Calculations on a (110)-oriented surface of Mg2CdS3 (Cmc21, No. 36) with DFT-r2SCAN yield an ionization potential of 6.72 eV.

Calculations on Ag2GaTe3 (Cc, No. 9) with DFT-r2SCAN yield a density of 6.01 g/cm³, an energy above competing phases of 41 meV/atom, a cohesive energy of 2.78 eV/atom and a states at Fermi level of 0.51 per eV per atom.